Simulation summary

At the DFT-r2SCAN level, Cs8Ta5V3N16 in P-43m shows a mass density of 5.98 g/cm^3, an energy above the convex hull of competing phases of 12 meV atom⁻¹ and an E$_{coh}$ per atom of 5.30 eV/atom.
According to DFT-r2SCAN, Li$_{3}$Hf$_{9}$N$_{11}$ in No. 164 has a bulk modulus B of 237 GPa.
According to DFT-r2SCAN, YPtNbO6 in P-31c has a formation energy of -2.42 eV/atom.
At the HSEsol level, ordered Mg$_{0.25}$Hg$_{0.75}$S in No. 215 shows a formation energy of -0.59 eV/atom.